Calculated properties

triclinic Nb3W2Mo2 [P-1]; r2SCAN meta-GGA; Drude plasma frequency: 7.05 eV; rms Fermi velocity ⟨v_F²⟩^(1/2): 7.90 ×10⁵ m/s; ρ0λ product: 8.15 ×10⁻¹⁶ Ω m²; minimum plasma frequency: 6.71 eV; max. plasma freq.: 7.55 eV; resistivity scaling figure of merit ρλ for the best axis: 7.05 ×10⁻¹⁶ Ω m²
tetragonal Hf2TaNi [P4/mmm]; r2SCAN meta-GGA; Drude plasma frequency: 3.65 eV; rms Fermi velocity ⟨v_F²⟩^(1/2): 3.68 ×10⁵ m/s; ρ0λ product: 15.3 ×10⁻¹⁶ Ω m²; minimum plasma frequency: 2.85 eV; max. plasma freq.: 3.99 eV; resistivity scaling figure of merit ρλ for the best axis: 13.2 ×10⁻¹⁶ Ω m²
Ti8CrSb2 [Immm]; r2SCAN meta-GGA; Drude plasma frequency: 1.71 eV; rms Fermi velocity ⟨v_F²⟩^(1/2): 1.76 ×10⁵ m/s; ρ0λ product: 32.3 ×10⁻¹⁶ Ω m²; minimum plasma frequency: 1.46 eV; max. plasma freq.: 2.06 eV; resistivity scaling figure of merit ρλ for the best axis: 26.3 ×10⁻¹⁶ Ω m²
orthorhombic La2Au5Zn5 [Pmmm]; r2SCAN meta-GGA; Drude plasma frequency: 4.64 eV; rms Fermi velocity ⟨v_F²⟩^(1/2): 5.43 ×10⁵ m/s; ρ0λ product: 13.9 ×10⁻¹⁶ Ω m²; minimum plasma frequency: 4.13 eV; max. plasma freq.: 5.49 eV; resistivity scaling figure of merit ρλ for the best axis: 10.7 ×10⁻¹⁶ Ω m²
monoclinic LaPd3Zn9 [C2/m]; r2SCAN meta-GGA; Drude plasma frequency: 4.41 eV; rms Fermi velocity ⟨v_F²⟩^(1/2): 5.06 ×10⁵ m/s; ρ0λ product: 13.9 ×10⁻¹⁶ Ω m²; minimum plasma frequency: 4.12 eV; max. plasma freq.: 4.66 eV; resistivity scaling figure of merit ρλ for the best axis: 12.7 ×10⁻¹⁶ Ω m²
monoclinic Ba4In3 [C2/c]; r2SCAN meta-GGA; Drude plasma frequency: 1.73 eV; rms Fermi velocity ⟨v_F²⟩^(1/2): 2.32 ×10⁵ m/s; ρ0λ product: 41.7 ×10⁻¹⁶ Ω m²; minimum plasma frequency: 1.36 eV; max. plasma freq.: 2.22 eV; resistivity scaling figure of merit ρλ for the best axis: 26.7 ×10⁻¹⁶ Ω m²
orthorhombic Ba2AuZrS5 [Cmc21]; r2SCAN+rVV10; Drude plasma frequency: 1.41 eV; rms Fermi velocity ⟨v_F²⟩^(1/2): 3.46 ×10⁵ m/s; ρ0λ product: 94.9 ×10⁻¹⁶ Ω m²; minimum plasma frequency: 0.22 eV; max. plasma freq.: 2.37 eV; resistivity scaling figure of merit ρλ for the best axis: 36.0 ×10⁻¹⁶ Ω m²
tetragonal Sr2MgGa4Al3 [P-4m2]; r2SCAN meta-GGA; Drude plasma frequency: 4.11 eV; rms Fermi velocity ⟨v_F²⟩^(1/2): 8.07 ×10⁵ m/s; ρ0λ product: 25.1 ×10⁻¹⁶ Ω m²; minimum plasma frequency: 2.02 eV; max. plasma freq.: 4.83 eV; resistivity scaling figure of merit ρλ for the best axis: 18.8 ×10⁻¹⁶ Ω m²
orthorhombic ZrPd2Ag [Pmmn]; r2SCAN meta-GGA; Drude plasma frequency: 4.62 eV; rms Fermi velocity ⟨v_F²⟩^(1/2): 5.72 ×10⁵ m/s; ρ0λ product: 13.9 ×10⁻¹⁶ Ω m²; minimum plasma frequency: 3.51 eV; max. plasma freq.: 5.12 eV; resistivity scaling figure of merit ρλ for the best axis: 11.3 ×10⁻¹⁶ Ω m²
orthorhombic BaPd3Si [Imma]; r2SCAN meta-GGA; Drude plasma frequency: 3.35 eV; rms Fermi velocity ⟨v_F²⟩^(1/2): 4.60 ×10⁵ m/s; ρ0λ product: 21.9 ×10⁻¹⁶ Ω m²; minimum plasma frequency: 3.20 eV; max. plasma freq.: 3.56 eV; resistivity scaling figure of merit ρλ for the best axis: 18.4 ×10⁻¹⁶ Ω m²
rhombohedral Ca2PdGa [R3m]; r2SCAN+rVV10; Drude plasma frequency: 4.49 eV; rms Fermi velocity ⟨v_F²⟩^(1/2): 5.60 ×10⁵ m/s; ρ0λ product: 15.1 ×10⁻¹⁶ Ω m²; minimum plasma frequency: 4.23 eV; max. plasma freq.: 4.61 eV; resistivity scaling figure of merit ρλ for the best axis: 14.5 ×10⁻¹⁶ Ω m²
monoclinic ScPtGaGe [C2/m]; r2SCAN meta-GGA; Drude plasma frequency: 3.79 eV; rms Fermi velocity ⟨v_F²⟩^(1/2): 4.72 ×10⁵ m/s; ρ0λ product: 18.9 ×10⁻¹⁶ Ω m²; minimum plasma frequency: 3.24 eV; max. plasma freq.: 4.37 eV; resistivity scaling figure of merit ρλ for the best axis: 12.9 ×10⁻¹⁶ Ω m²